wurtzite InN in No. 186, Au atom occupying an In lattice site (Au_In) by DD-RSH-CAM -> nearest-neighbour distance dNN of Au (neighbour: N), charge +2 2.04 angstrom, off-center distance of the Au dopant, charge state +2 0.95 angstrom